tetragonal yttrium palladium antimonide YPd4Sb2 [P4_2/mnm] by DFT (PBEsol) -> heat of formation -0.72 eV per atom
HfZr3C2 [P-3m1], Ta substituting for Hf, 16.7% Ta by DFT (PBEsol) -> density of states within about 0.4 eV of the Fermi energy 0.802 states/eV per atom
hexagonal intermetallic DyCd2(11-20) [P6/mmm], 7.4 Å thick by DFT (PBEsol) -> spin polarisation of the electronic states near the Fermi level -66.90 %, maximum local spin moment 4.695 μB
tetragonal intermetallic Ru2NiCu [P4/mmm], Fe-on-Cu substitution, 1 of 9 replaced by MS-B86bl -> density of states within about 0.4 eV of the Fermi energy 1.143 states/eV per atom, spin polarisation of the electronic states near the Fermi level -0.37 %, maximum local spin moment 2.556 μB
pyrochlore calcium pyrotantalate, Au-on-Ca substitution, 1 of 8 replaced by vdW-DF-cx -> net spin magnetisation per cell 1 μB, maximum local spin moment 0.521 μB
rhombohedral ordered MgSe0.5Te0.5(11-20) [R3m], 15.3 Å thick by hybrid DFT (HSE06) -> calculated band gap 3.02 eV
Na2Li3SbO5 [Cm] by hybrid DFT (HSE06) -> atomic volume 11.2 Å³/atom
Ta3Ag2, (110) film, about 7 Å thick, with Cu for the outermost Ag by DFT (r2SCAN) -> work function Φ 4.54 eV